We ran LDA on hexagonal LaGa$_{2}$ (P6/mmm) and found that its c$_{13}$ is 43.51 GPa, its c$_{33}$ is 107.0 GPa, its c$_{44}$ is 61.45 GPa, its Hill-averaged Poisson ratio is 0.205, its polycrystalline longitudinal sound velocity is 4.753 km s⁻¹ and its transverse sound velocity v$_{t}$ of the polycrystalline aggregate is 2.896 km s⁻¹.